Compound	Symmetry	Case	Functional	Result
rhombohedral Zr$_2$PtNiSi$_2$	R3m	-	mBEEF	average electron effective mass 1.45 m_e
monoclinic Tl$_2$CuMnCl$_6$	C2/m	parallel spin configuration	LDA	magnetic moment 0.40 Bohr magnetons per atom
triclinic BaLi$_2$GeSSe$_3$	P1	-	r2SCAN	formation energy -1.38 eV atom⁻¹
orthorhombic Ni$_3$Pd	Imm2	-	MACE-MPA-0 (machine-learned potential)	arithmetic mean of the Voigt and Reuss shear moduli 76.72 GPa; isotropic Young's modulus in the Voigt–Reuss–Hill (VRH) scheme 202.9 GPa; Voigt-Reuss-Hill Poisson ratio ν$_{VRH}$ 0.322; polycrystalline P-wave velocity 5.512 km/s; S-wave velocity of the polycrystalline material 2.822 km/s; elastic-constant Debye temperature T$_D$ 409.1 K
NaLiInSbS4	P2/m	-	revPBE0	calculated energy band gap 2.39 eV
Sn2CdTe3	C2/c	-	PBEsol	calculated energy band gap 0.00 eV
cubic BeO$_2$ (beryllium peroxide)	Pa-3	-	HSE12s	calculated energy band gap 7.43 eV
rhombohedral La$_3$Ir$_7$Pd$_2$	R-3m	-	HSE06	density of states N(E) averaged over approximately E$_F$ ± 0.4 eV 0.567 states/eV per atom